Simulation summary

Calculations on polar orthorhombic (Pca21) ZrO₂ with Y on 12.5% of the cation sites and compensating vacancies on 3.12% of the O sites (one Zr₂₈Y₄O₆₂ quasi-random supercell as a single-domain (001) film, equibiaxial strain of -2%, Voigt axes set with 1 on the long axis and 3 on the polarization vector counted from the fluorite structure) with r2SCAN (remark: not checked against measurements; a more distorted form of the stress-free polar phase is lower; linear only in small strains; functionals disagree widely) yield an out-of-plane d33,f of a substrate-clamped film of 0.69 pm/V. Calculations on wurtzite ZnO with Cd on 8.33% of the cation sites ((0001) film at -2% biaxial strain, one quasi-random Zn44Cd4O48 cell, single domain) with LDA (remark: the same calculation in r2SCAN+rVV10 missed its lab check) yield an out-of-plane d33,f of a substrate-clamped film of 4.22 pm/V. Calculations on Sn-substituted Pca2₁ ZrO₂, 6.25% of cation sites (one Zr₃₀Sn₂O₆₄ quasi-random supercell as a single-domain (001) film, equibiaxial strain of -2%, Voigt axes set with 1 on the long axis and 3 on the polarization vector counted from the fluorite structure) with PBEsol (remark: not checked against measurements) yield an out-of-plane d33,f of a substrate-clamped film of -2.71 pm/V. With PBEsol, we obtain for Ge- and Sn-codoped o-ZrO₂ (Pca2₁), Ge at 6.25% and Sn at 6.25% of the cation sublattice (stress-free, one Zr₂₈Ge₂Sn₂O₆₄ SQS, monodomain, 1 = long axis, 3 = polarization direction with fluorite as the nonpolar reference) (remark: not checked against measurements) an effective thin-film piezoelectric constant d33,f, clamped in plane, along c of -6.67 pm/V. Calculations on Al,Cl-codoped polar orthorhombic ZrO₂ (Pca2₁) with Al on 6.25% of cation sites and Cl on 3.12% of anion sites (stress-free, one Zr₃₀Al₂O₆₂Cl₂ SQS, monodomain, 1 = long axis, 3 = polarization direction with fluorite as the nonpolar reference) with LDA (remark: not checked against measurements) yield an effective thin-film piezoelectric constant d33,f, clamped in plane, along c of -5.78 pm/V. Calculations on polar orthorhombic (Pca21) HfO₂ with Gd on 12.5% of the cation sites and compensating vacancies on 3.12% of the O sites (one Hf₂₈Gd₄O₆₂ quasi-random supercell as a single-domain (111) film, equibiaxial strain of 0%, Voigt axes set with 1 on the long axis and 3 on the polarization vector counted from the fluorite structure) with r2SCAN (remark: not checked against measurements) yield an out-of-plane d33,f of a substrate-clamped film of -1.00 pm/V. Calculations on Ba- and W-codoped o-HfO₂ (Pca2₁), Ba at 6.25% and W at 6.25% of the cation sublattice (stress-free, one Hf₂₈Ba₂W₂O₆₄ SQS, monodomain, 1 = long axis, 3 = polarization direction with fluorite as the nonpolar reference) with LDA (remark: not checked against measurements) yield an effective thin-film piezoelectric constant d33,f, clamped in plane, along c of -5.27 pm/V. Calculations on polar orthorhombic (Pca21) Hf0.5Zr0.5O2 with Sc on 6.25% of the cation sites and P on 6.25% of the cation sites (stress-free, one quasi-random Hf14Zr14Sc2P2O64 cell, single domain, axis 1 the long one and 3 along the polarization as counted from fluorite) with HSE06 (remark: not checked against measurements; linear only in small strains; functionals disagree widely) yield an effective thin-film piezoelectric constant d33,f, clamped in plane, along c of 0.51 pm/V. Calculations on Ge- and Ti-codoped o-ZrO₂ (Pca2₁), Ge at 6.25% and Ti at 6.25% of the cation sublattice (stress-free, one Zr₂₈Ge₂Ti₂O₆₄ SQS, monodomain, 1 = long axis, 3 = polarization direction with fluorite as the nonpolar reference) with LDA (remark: not checked against measurements) yield an effective thin-film piezoelectric constant d33,f, clamped in plane, along c of -6.97 pm/V. Calculations on Ba- and W-codoped o-ZrO₂ (Pca2₁), Ba at 3.12% and W at 3.12% of the cation sublattice (stress-free, one Zr₃₀BaWO₆₄ SQS, monodomain, 1 = long axis, 3 = polarization direction with fluorite as the nonpolar reference) with r2SCAN+rVV10 (remark: not checked against measurements) yield an effective thin-film piezoelectric constant d33,f, clamped in plane, along c of -6.35 pm/V.